DFT results

Zr3RuIr2 (Cmmm); r²SCAN; average interband ε₂ between 800 and 2500 nm: 25
Y2NiSb4 (P-4m2); r2SCAN+rVV10; electric field gradient Vzz at Y: -0.89 ×10²¹ V/m²; EFG asymmetry parameter η at the Y site: 0.37; electric field gradient Vzz at Ni: 0.90 ×10²¹ V/m²; EFG asymmetry parameter η at the Ni site: 0.00; absolute value of the nuclear quadrupole coupling constant of nickel: 3.54 MHz; highest-frequency Ni NQR line: 1.77 MHz
AmAtF (P4/nmm); r2SCAN+rVV10; mean Bader charge on americium atoms: 1.52 e; mean Bader charge on astatine atoms: -0.67 e; mean Bader charge on fluorine atoms: -0.85 e
Mg2Au4ZnSn (R-3m); r²SCAN; abs. cross section per particle volume (small sphere in water, 400–700 nm): 9.4 μm²/μm³; abs. cross section per particle volume (small sphere in water, 700–1350 nm): 2.4 μm²/μm³
LaMgAuGa2 (Imm2); r²SCAN; nearest-neighbour Au–Ga distance: 2.56 Å; nearest-neighbour Mg–Au distance: 2.65 Å; shortest Ga–Ga distance: 2.67 Å; nearest-neighbour La–Ga distance: 3.28 Å
NbVMoRu (F-43m), 99Ru Mössbauer effect; r²SCAN; isomer shift at Ru nuclei with respect to a metallic Ru absorber: 0.10 mm/s; Ru quadrupole interaction eQV_zz: 0.00 mm/s
MoMn2B4 (Immm); r²SCAN; absolute value of the nuclear quadrupole coupling constant of manganese: 13.9 MHz; highest-frequency Mn NQR line: 4.14 MHz
Na2Se2O7 (P-1); r2SCAN + spin-orbit coupling; spin splitting of the valence band: 0.00 meV; spin-splitting coefficient αVB: 0.00 eV Å; conduction-electron spin splitting: 0.00 meV; spin-splitting coefficient α for conduction electrons: 0.00 eV Å
rubidium tetrafluoroaurate (I4/mcm); r²SCAN; me* in the ab plane: 8.8 m_e; electron effective mass along c: 3.2 m_e
Rb2SeCl6 (Fm-3m); r2SCAN+rVV10 shifted to the HSE06 gap; refractive index in the long-wavelength limit: 2.09; clamped-ion dielectric permittivity ε(∞): 4.35; real part of the complex refractive index at 589 nm: 2.22; Abbe coefficient: 10; optical absorption edge at 1 μm⁻¹ (direct transitions only): 3.40 eV; calculated onset energy in excess of the band gap Eg: 0.28 eV
Ti3V4Mo2 (C2/m); r²SCAN; shear modulus: 55.7 GPa; modulus of elasticity in tension: 148 GPa; ν: 0.33; density: 6.57 g/cm3; bulk modulus: 146 GPa; universal anisotropy: 0.45
Cs2TcCl5F (I4mm); r2SCAN+rVV10 shifted to the HSE06 gap; optical absorption edge at 1 μm⁻¹ (direct transitions only): 3.61 eV; calculated onset energy in excess of the band gap Eg: 0.20 eV; optical absorption edge at 10 μm⁻¹ (direct transitions only): 3.66 eV; optical absorption coefficient for vertical transitions at a wavelength of 589 nm: 0.00 per μm; limiting efficiency of a 0.5-micrometre-thick solar cell based on the direct absorption spectrum: 0.8 %
KBiSn2F8 (P2/m), 119Sn Mössbauer spectrum; r2SCAN+rVV10; Sn Mössbauer isomer shift with respect to CaSnO3 or SnO2: 3.82 mm/s; ΔEQ(Sn): 1.60 mm/s; electric field gradient Vzz at Sn: -19.3 ×10²¹ V/m²; EFG asymmetry parameter η at the Sn site: 0.01
KZrS2 (R-3m); r²SCAN; real part ε1 of the complex permittivity for 633 nm light: 3.3; imaginary part of the dielectric function at 633 nm: 0.51
Cu3B7O13Cl (F-43c); r2SCAN+U; net spin moment: 0.00 Bohr magnetons per atom
RbSb(PO4)2 (P-3); r²SCAN; mean Bader charge on rubidium atoms: 0.92 e; mean Bader charge on antimony atoms: 3.26 e; mean Bader charge on phosphorus atoms: 3.88 e; mean Bader charge on oxygen atoms: -1.49 e
RhPtZn4 (C2/m); r²SCAN; free-carrier plasma energy without interband screening: 6.74 eV; lowest bare plasma energy over all polarisations: 5.15 eV; energy of the lowest plasmon mode: 15.38 eV; plasmonic quality factor −ε1/ε2 at 633 nm: 0.30; fraction of incident sunlight absorbed by an opaque specimen: 36 %; visible light transmission (VLT) through a 10 nm film: 30 %
NaCe2N3 (Immm); HSE; calculated Eg: 2.21 eV
Mg3Pd2Hg3 (P-62m); r²SCAN; average Bader volume of Mg: 6.1 Å³; average Bader volume of Pd: 25.9 Å³; average Bader volume of Hg: 26.6 Å³
Ti4NiZn3 (P4/mmm); r²SCAN; heat of formation: -0.26 eV/atom
Cs3TaS4 (Pnma); r2SCAN+rVV10; electron m* (∥ a): 1.7 m_e; electron effective mass along c: 2.3 m_e; conduction-band effective mass along b: 3.2 m_e
CaPt2Zn3 (Cmcm); r²SCAN; abs. cross section per particle volume (small sphere in water, 400–700 nm): 24 μm²/μm³; abs. cross section per particle volume (small sphere in water, 700–1350 nm): 5.7 μm²/μm³
Y10Bi3Te3 (P-62m); r2SCAN+rVV10; electric field gradient Vzz at Bi: 11.2 ×10²¹ V/m²; EFG asymmetry parameter η at the Bi site: 0.36; absolute value of the nuclear quadrupole coupling constant of bismuth: 114 MHz; highest-frequency Bi NQR line: 18.9 MHz; electric field gradient Vzz at Te: 1.34 ×10²¹ V/m²; EFG asymmetry parameter η at the Te site: 0.00
Hf3ZrGe2 (Fmm2); r²SCAN; 4p orbital population per Ge atom (occupied states): 3.0; Ge 4p-band center vs. EF (occupied states): -3.23 eV